Computed values

| formula | space group | system | method | remark | result |
|---|---|---|---|---|---|
| Ta2NbTiN4 | #156 | +1% biaxial strain in the (0001) plane | PET-OMat-S (machine-learned potential) | - | energy relative to the unstrained cell 4.138 meV/atom; mean in-plane stress, positive in tension 6.191 GPa |
| ordered Mg0.5Zn0.5O | #156 | +1.6% biaxial strain in the (0001) plane, other dimensions held | rigid-ion Morse (force field) | - | energy relative to the unstrained cell 5.714 meV/atom; mean in-plane stress, positive in tension 4.658 GPa |
| 413 MAX phase Ti4AlN3 | - | +3% biaxial strain in the (0001) plane | PET-OMAD-S+D3(BJ) (machine-learned potential) | - | energy relative to the unstrained cell 21.64 meV/atom; mean in-plane stress, positive in tension 10.27 GPa |
| TbTe2 | #129 | +1.5% biaxial strain in the (001) plane | DFT (PBEsol) | doubtful | energy relative to the unstrained cell 5.079 meV/atom |
| SnGe2SiO8 | #47 | +0.75% biaxial strain in the (001) plane | MACE-MPA-0 (machine-learned potential) | - | energy relative to the unstrained cell 2.166 meV/atom; mean in-plane stress, positive in tension 4.543 GPa |
| η2-AlCu | - | +1.6% uniaxial strain along [100], other dimensions held | PET-OMAD-S (machine-learned potential) | - | energy relative to the unstrained cell 1.887 meV/atom; uniaxial stress, positive in tension 2.738 GPa |
| ordered SnS0.2Te0.8 | #139 | +0.5% biaxial strain in the (001) plane | DFT (PBE) | - | energy relative to the unstrained cell 0.551 meV/atom; mean in-plane stress, positive in tension 0.570 GPa |
| SrNbSbS6 | #149 | +3% uniaxial strain along [0001] | DFT (PBEsol) | - | energy relative to the unstrained cell 1.742 meV/atom; uniaxial stress, positive in tension 0.797 GPa |
| La8Te | #189 | +3% biaxial strain in the (11-20) plane | PET-OMat-S (machine-learned potential) | - | energy relative to the unstrained cell 8.700 meV/atom; mean in-plane stress, positive in tension 1.214 GPa |
| MnCoNi2 | Pmmm | -2.4% biaxial strain in the (001) plane, other dimensions held | SevenNet-0 (machine-learned potential) | not the ground state | energy relative to the unstrained cell 12.98 meV/atom; mean in-plane stress, positive in tension -8.433 GPa |
| Sr2ZnMoO6 | #225 | -2% uniaxial strain along [001] | DFT-LDA | - | energy relative to the unstrained cell 2.866 meV/atom; uniaxial stress, positive in tension -3.856 GPa |
| ceria (CeO2) | #225 | +0.5% biaxial strain in the (001) plane | PET-OMat-S+D3(BJ) (machine-learned potential) | - | energy relative to the unstrained cell 0.771 meV/atom; mean in-plane stress, positive in tension 1.865 GPa |
| monoclinic BaBiO3 | #12 | +2.25% shear strain between [010] and [001] | SevenNet-0 (machine-learned potential) | - | energy relative to the unstrained cell 1.319 meV/atom; shear stress 1.083 GPa |
| ordered Si0.5Ge0.25Sn0.25 | #25 | +1.5% shear strain between [100] and [001] | GFN1-xTB (tight binding) | - | energy relative to the unstrained cell 0.549 meV/atom; shear stress 0.476 GPa |
| TlTaS3 | #62 | +0.75% uniaxial strain along [100] | PET-OMat-S (machine-learned potential) | - | energy relative to the unstrained cell 0.131 meV/atom; uniaxial stress, positive in tension 0.176 GPa |
| ordered Cd0.5Zn0.5Te | #160 | -1.5% biaxial strain in the (0001) plane | DFT (PBEsol) | - | energy relative to the unstrained cell 3.887 meV/atom; mean in-plane stress, positive in tension -1.298 GPa |
| Sc2InN3 | #164 | -1% uniaxial strain along [0001] | DFT-LDA | - | energy relative to the unstrained cell 1.390 meV/atom; uniaxial stress, positive in tension -3.584 GPa |
| HfGeW2O10 | #25 | -2% biaxial strain in the (001) plane | SevenNet-l3i5 (machine-learned potential) | - | energy relative to the unstrained cell 14.83 meV/atom; mean in-plane stress, positive in tension -9.258 GPa |
| ordered W0.75Mo0.25Fe2 | #156 | +2% biaxial strain in the (10-10) plane | SevenNet-0 (machine-learned potential) | - | energy relative to the unstrained cell 10.92 meV/atom; mean in-plane stress, positive in tension 6.880 GPa |
| delafossite PdCoO2 | - | -1.5% uniaxial strain along [11-20] | PET-OMat-S (machine-learned potential) | - | energy relative to the unstrained cell 1.801 meV/atom; uniaxial stress, positive in tension -3.587 GPa |
| KCu2NbSe4 | #40 | -1.6% biaxial strain in the (001) plane | DFT (PBE) | - | energy relative to the unstrained cell 1.926 meV/atom; mean in-plane stress, positive in tension -0.642 GPa |
| Cr2O3 | #167 | +1% biaxial strain in the (0001) plane | rigid-ion Morse (force field) | - | energy relative to the unstrained cell 2.452 meV/atom; mean in-plane stress, positive in tension 3.971 GPa |
| Cd6Hg2MgZnTe10 | Pm | -2% biaxial strain in the (001) plane | DFT (PBE) | - | energy relative to the unstrained cell 6.452 meV/atom; mean in-plane stress, positive in tension -1.402 GPa |
| ordered Sn0.25Ge0.75Te | #12 | +1.6% uniaxial strain along [001] | PET-MAD-S 1.6 (machine-learned potential) | - | energy relative to the unstrained cell 1.155 meV/atom; uniaxial stress, positive in tension 0.822 GPa |